Calculated properties

r2SCAN-D4/SMD//B3LYP-D4 predicts that the aqueous cleavage of the Si-Si bond of SiH(OSiH3)(SiH3)-SiH3 (a cluster model of silicon's native oxide) by F⁻ (with 3 extra explicit water molecules and 1 M etchant, via an associative route other than the lowest route identified) (remark: this method missed its lab check; rough, as a constrained structure stands in for a saddle) has a Gibbs free energy barrier at 25 °C (largest rise from the reactants or any preceding minimum) of 67.3 kJ/mol.

PBEsol on rescaled r2SCAN geometries predicts that a free-standing [111] NW (diameter 0.8 nm) of Rh (rhodium metal) (Fm-3m, No. 225) (24 atoms per unit cell) (remark: this method missed its lab check on elements' work functions) has an electron work function of 4.44 eV.